Calculated properties

According to HSE06 ΔSCF on r2SCAN+rVV10 geometries, a C atom (in C12H31AlN3; bonded to 3 H and C; 1.8 Å above the adsorbate-free surface's top heavy atom; one of 3 alike) of reacted Al(NEt2)3 (turned into C12H31AlN3 (with H from the slab, on O)) on (101)-oriented α-cristobalite SiO2 with a single-silanol surface concentration of 4.9 × 10¹⁴ cm⁻² (at a coverage of 0.61/nm²) (remark: not checked against measurements; other products may be lower) has a core-level C 1s binding-energy shift (relative to C bonded to 3 H and C in gaseous Al(NEt2)3) of 0.49 eV.